{"formula": "m-ZrO2(-111) fluorinated to 18.0 F atoms/nm²", "case": "recoil ejection of F from the surface, 8.146 eV primary knock-on atom F, 0.86 Å deeper than the outermost atom, 2 F–Zr bonds to the slab, directed along the normal toward vacuum, 1.33 nm² cell, 0 K, one simulation", "xc": "r2SCAN molecular dynamics", "pull-back force on F at 6.07 fs [eV/Å]": 3.61, "pull-back force on F at 12.95 fs [eV/Å]": 3.44, "pull-back force on F at 19.68 fs [eV/Å]": 2.70, "pull-back force on F at 29.31 fs [eV/Å]": 1.81, "pull-back force on F at 40.81 fs [eV/Å]": 0.94, "pull-back force on F at 53.88 fs [eV/Å]": 0.41}